Simulation summary

crystal, space group, theory, result
monoclinic ordered LaNiIn₀.₅Al₀.₅, Cm, r2SCAN meta-GGA, permittivity at 633 nm (ε1) 1.3; permittivity at 633 nm (ε2) 19
orthorhombic MnSeI, Pmmn, r2SCAN+rVV10, formation energy -0.68 eV per atom
tetragonal Mg₂NiSn₂, I4₁/amd, r2SCAN meta-GGA, unscreened plasma energy of free electrons 5.68 eV; least unscreened plasma energy over polarisations 4.01 eV; lowest plasmon 13.83 eV; plasmonic quality −ε1/ε2 at 633 nm 0.83; sunlight absorbed by an opaque piece 28 %; daylight through a 10 nm film 31 %
CrMnIr6, P-6m2, r2SCAN meta-GGA, bulk modulus 293 GPa
RbAuSeS2, C2/c, HSE06 hybrid DFT, calculated least direct gap 2.55 eV; calculated band gap with spin-orbit coupling 2.33 eV; calculated least direct gap with spin-orbit coupling 2.52 eV
monoclinic K₂Cu₃PdF₁₂, C2, r2SCAN+U, "electrons per atom (filled shells, K 3p) 6.0; band centre from the valence band top (filled shells, K 3p) -11.24 eV; electrons per atom (filled shells, Cu 3d) 9.1; band centre from the valence band top (filled shells, Cu 3d) -2.56 eV; electrons per atom (filled shells, Pd 4d) 7.6; band centre from the valence band top (filled shells, Pd 4d) -3.50 eV"
orthorhombic La₂Pd₃Zn₅, Ibam, r2SCAN meta-GGA, unscreened plasma energy of free electrons 3.56 eV; least unscreened plasma energy over polarisations 3.28 eV; lowest plasmon 11.51 eV; plasmonic quality −ε1/ε2 at 633 nm 0.69; sunlight absorbed by an opaque piece 32 %; daylight through a 10 nm film 32 %
Cr2RuIr9, P4/mmm, r2SCAN meta-GGA, volume 13.9 Å³ per atom